Computed values

Q: What does DFT-LDA give for neutral Vac_{At} in AlSeAt (C2/m, monoclinic) (36-atom host supercell, chemical potentials taken from the elemental phases) (remark: doubtful: it includes the strain energy of another functional's geometry)?
A: The formation energy is 2.20 eV.

Task: estimate the DFT (PBEsol) result for neutral Xe_{i} in BaOs4Sb12 (Im-3, cubic) (34-atom host supercell, chemical potentials taken from the elemental phases) (remark: doubtful: the cell, or its vacuum, may be too small for this result).
Answer: formation energy 6.94 eV